{"compound": "in-plane Sn diffusion along the coincidence interface between Cu(111) and Si-terminated 3C-SiC(111)", "system": "matched at 13:9 surface cells, rotated by 13.9°, SiC strained by -1.4% and -1.4%", "method": "r²SCAN", "remark": "this method missed its lab check; an idealized interface", "Sn_Cu–V_Cu pair migration barrier along [-101] [eV]": 1.03, "Sn_Cu–V_Cu pair migration barrier along [1-21] [eV]": 1.03}